Simulation summary

- SiH₃SiH₂SiH₂ adsorbed on C49 TiSi₂(021) with Si termination (a < c < b setting): rev-vdW-DF2 shortest silicon-silicon bond from adsorbate to surface 2.31 Å, closest Si(ads)–Ti(surf) contact 2.92 Å, closest H(ads)–Ti(surf) contact 1.89 Å, longest silicon-hydrogen bond length in the adsorbate 1.56 Å, longest intra-adsorbate Si-Si bond length 2.36 Å
- reaction MoHCp2* → MoCp2* + H* on Mo/N-terminated β-Mo2N(001): harmonic transition-state theory on rev-vdW-DF2 (remark: this method missed its lab check on barriers) log10 of the rate constant of the forward reaction in s⁻¹ at 200 °C 10.1, log10 of the rate constant of the forward reaction in s⁻¹ at 300 °C 10.6, log10 of the rate constant of the forward reaction in s⁻¹ at 400 °C 10.9, log10(k_rev/s⁻¹) at 300 °C, per site at unit coverages 9.3
- Hf₀.₅Zr₀.₅O₂ in the tetragonal P42/nmc structure with Sr replacing 3.12% of the cations, charge-balanced by vacancies on 1.56% of the O sites, epitaxially strained to the (111) plane of the polar phase at -3% biaxial strain, in its own lowest-energy orientation, single Zr₁₆Hf₁₅SrO₆₃ SQS: r2SCAN+rVV10 (remark: the tetragonal cell is distorted, and is tetragonal only on average) Born effective charge Z* of Sr (average) 2.56 e, Born effective charge Z* of Hf (average) 5.13 e, Born effective charge Z* of Zr (average) 5.21 e, Born effective charge Z* of O (average) -2.58 e
- hydrogen interstitial in low-density a-InGaZnO₄ with a density of 5.24 g cm⁻³, 168-atom cell, configuration 4: HSE06 (relaxed in HSE06) (remark: a learned potential made the glass; the activation energy is too high, to judge by measurements) activation energy for long-range migration out of the deepest trap site, charge +1 1.34 eV
- unsaturated bond on a Ge atom bonded to three other Ge atoms, close to the interface of GeO₂ on Ge(001), 1.5 Å into the Ge from interface 2, total charge 0, reaction: Ge• + H2 → Ge-H + H: r2SCAN + harmonic transition-state theory (remark: one path at one site in one model; the released atom ends up bonded, not free; only H's modes are counted; no tunnelling; not checked against measurements) hydrogen/deuterium rate ratio of the back reaction at 125 °C 2.8, hydrogen/deuterium rate ratio of the back reaction at 400 °C 1.9
- the gas-phase reaction Ti(NHMe)(OMe)3 → TiH(OMe)3 + HN=CH2: ωB97M-V//PBE0-D3(BJ) (remark: not checked against measurements) molar enthalpy of reaction, Δ_rH_m, at 298 K 186.1 kJ mol⁻¹, Gibbs free energy of reaction at 298 K and 1 bar 143 kJ mol⁻¹, Gibbs free energy of reaction at 500 K and 1 bar 111 kJ mol⁻¹, Gibbs free energy of reaction at 700 K and 1 bar 81 kJ mol⁻¹
- (101)-oriented α-cristobalite SiO₂ with 4.9 × 10¹⁴ surface Si-CH₃ groups/cm², F atom (bonded to C of the surface) of reacted F2 (split into CH3F (with CH3 from the slab, with no bond to the surface) and F (on Si)), areal coverage of 0.61 per square nanometer: HSE06 ΔSCF on r2SCAN+rVV10 geometries (remark: not checked against measurements; other products may be lower) F 1s binding energy shift relative to F bonded to F in gas-phase F₂ -5.33 eV
- the Σ67 (337)[1-10] symmetric tilt grain boundary in rock-salt TaC: r2SCAN + Landauer transport (remark: this method missed its lab check on pure metals' clean boundaries; may not be converged) resistance-area product 1.83 fΩ m², R̄ 66.6 %, ballistic Landauer conductance per unit area 0.3650 ×10¹⁵ S/m²
- electron-impact fragmentation of Mg(CF₃)₂ gas into the positive ion Mg(CF₃)⁺ and the negative ion CF₃⁻: ωB97M-V//ωB97X-D3(BJ) (remark: not checked against measurements) thermochemical onset at 0 K 8.50 eV
- yttrium- and silicon-doped Pca2_1 HfO₂ with the two dopants on 12.5% and 6.25% of the cation sites respectively and 3.12% of the O sites vacant for charge compensation, mechanically free, single Hf₂₆Y₄Si₂O₆₂ SQS, monodomain, long axis as 1, polarization as 3, sign of P taken from the fluorite reference: DFT-LDA (remark: not checked against measurements) elastic stiffness C44 69 GPa, elastic stiffness C55 57 GPa, elastic stiffness C66 96 GPa
- gas-phase dissociation HfCpF3 → HfCpF2 + F: B2GP-PLYP-D3(BJ)//ωB97X-D3(BJ) (remark: not checked against measurements) D_0 6.74 eV
- F-terminated m-HfO₂(1̄11) (18.3 F nm⁻²), ligand transfer F* + AlCl(CH3)2 → CH3* + AlFCl(CH3), which hands CH3 to a top Hf atom (originally bonded to 5 F and 3 O), 1.31 nm² slab cell: RPBE//r2SCAN+rVV10 (remark: not checked against measurements; other bonds change too; the starting site has a lower form; the surface is metastable, as it has a lower form) E_rxn, isolated reactants to isolated products 0.49 eV, ΔE_rxn (separated reactants → adsorbed products, before desorption) 0.48 eV, E_des of the gaseous product 0.01 eV
- alpha-Al₂O₃, substitutional Ca impurity at the Al site, q = -1, n_def = 1 × 10²⁰ cm⁻³, no scattering by free carriers: r2SCAN + T-matrix and Boltzmann transport (remark: this method missed its lab check on dopants that give free carriers; the defect's scattering is probably a little low) κL (⊥ c, 300 K) 31.6 W/(m·K), phonon thermal conductivity parallel to the c-axis at T = 300 K 31.6 W/(m·K)
- nitrogen-on-oxygen substitutional defect in In₂O₃ (amorphous), site: O, original coordination: 4 In (2.06, 2.13, 2.21, 2.44 Å): DD-PBE0 (remark: a learned potential made the glass; not checked against measurements, and a related check on crystals missed; one site in one model) transition level ε(+1/-1) measured down from the CBM 0.62 eV, transition level ε(+1/-1) measured from the VBM 1.88 eV
- ZnF₂(110), reaction Zn* + F* + H2(g) → ZnH* + HF(g) at a top Zn atom (originally bonded to 5 F), 1.65 nm² slab cell: rev-vdW-DF2//r2SCAN+rVV10 (remark: not checked against measurements; a state may be metastable) reaction energy for uptake of the ligand 1.16 eV
- Ge + Ag system (two neutral atoms in free space), lowest state found, E(AB) − E(A) − E(B): scalar-relativistic PBE0 (remark: not checked against measurements) energy relative to the separated atoms at R = 1.3 Å 40.50 eV, energy relative to the separated atoms at R = 1.4 Å 25.20 eV, energy relative to the separated atoms at R = 1.5 Å 15.55 eV, energy relative to the separated atoms at R = 1.6 Å 9.231 eV, energy relative to the separated atoms at R = 1.8 Å 2.505 eV, energy relative to the separated atoms at R = 2 Å -0.286 eV
- transition state of the gas-phase ligand exchange MoO2Br2 + SiH3N(CH3)2 → MoO2(N(CH3)2)Br + SiH3Br, on the singlet potential energy surface: ωB97X-D3(BJ) Si-Br distance (forming bond) 2.29 Å, Mayer bond order between the bond-forming Si and Br atoms 0.90
- RuAl(110) (clean surface), Cl atom (bonded to Al and 2 Ru of the surface; one of 2 alike) of reacted GaCl3 (split into ClGa (on Ru) and 2 × Cl (on Al and Ru)), areal coverage of 1.00 per square nanometer: r2SCAN ΔSCF on r2SCAN+rVV10 geometries (remark: its lab check passed, but had no case like this; other products may be lower) Cl 2p3/2 BE (vs. EF, one-point calibration to experiment) 198.87 eV
- EtSH adsorbed on Ru(0001), with a full layer of H in fcc hollows, undissociated, 0.99 molecules/nm²: r2SCAN+rVV10 deformation energy of the surface 0.06 eV, adsorbate contribution to the deformation energy 0.03 eV, interaction energy of adsorbate and substrate frozen in their adsorbed geometries -0.54 eV, nonlocal dispersion contribution to the adsorption energy -0.34 eV
- Si(100)-(2×1) with two Cl atoms per dimer, one at each end, I atom (bonded to Si of the surface) of reacted HfI4 (split into ClHfI3 (with Cl from the slab, with no bond to the surface) and I (on Si)), areal coverage of 0.85 per square nanometer: PBEsol ΔSCF on r2SCAN+rVV10 geometries (remark: its lab check passed, but had no case like this; other products may be lower) I 3d5/2 core ionization energy (relative to the vacuum level of the surface with no adsorbate, calibrated using one experimental peak) 624.96 eV
- gaseous PtOBr⁻, anion of: bromooxoplatinum: ωB97M-V//ωB97X-D3(BJ) multiplicity of the electronic ground state 3
- SiH(CH₃)₂ + HBr abstraction channel of the gas-phase Br + SiH₂(CH₃)₂ reaction: ωB97X-D3(BJ) r(Br–H) for the bond formed in the second product 1.42 Å, Mayer bond order of the new Br-H bond in the second product 0.99, Hirshfeld charge at the Br center of the second product -0.10 e
- perovskite CaTiO₃ with 1 Ti replaced by Al and 1 O by F in a supercell of 8 formula units, zero-stress geometry in P1, lowest-energy atomic arrangement found, axes chosen so that apc ≤ bpc ≤ cpc: DFT-LDA (remark: not checked against measurements) lattice parameter along the a axis 3.741 Å, unit-cell edge length b 3.757 Å, lattice parameter c 3.777 Å, volume per f.u. 53.07 Å3, average bond angle at the anions bridging octahedra 153.4 deg, maximum deviation of the cell angles from 90° 1.2 deg
- HBr-dosed m-ZrO₂(1̄11), initially clean, at an uptake of 5.3 HBr nm⁻², 1.33 nm² slab cell: rev-vdW-DF2//r2SCAN+rVV10 (remark: a rebuilt layer, which a real surface needn't reach) vacuum-level shift ΔE_vac from the unmodified surface, with the slab-interior potential as reference 1.07 eV